HSE06 gives a film, in (010) orientation, of TiRu<sub>3</sub>Al<sub>2</sub> (approx. thickness: 13 Å, orientation: {110} (parent cubic basis), substitution: Ga for outermost Al) an E<sub>vac</sub> − E<sub>F</sub> of 4.69 eV. PBEsol predicts that a (0 1 0)-oriented surface of TaMoSi in Ima2, orthorhombic (6.0 Å thick film) has an E<sub>vac</sub> − E<sub>F</sub> of 4.14 eV.